First-principles data

- Si: the Si(001) surface with 6 O added, structure a5d0bf: PBEsol total energy change from the initial state -1.05 eV
- AlN: AlN with 1 C and 2 O added, and 2 N removed, in charge state −2, structure 9422a0: r²SCAN total energy change from the initial state -2.10 eV
- HfO2: monoclinic HfO2 with 1 O and 2 Ta added, and 2 Hf removed, in charge state +1, structure 6f628b: PBEsol total energy change from the initial state -2.00 eV
- SiC: 4H-SiC with 2 N and 1 H added, and 3 C removed, in charge state +1, structure 066c8f: PBEsol total energy change from the initial state -0.07 eV
- GaN: the GaN(10−10) surface with 1 Ga and 4 H added, structure 790ae8: PBEsol total energy change from the initial state -0.41 eV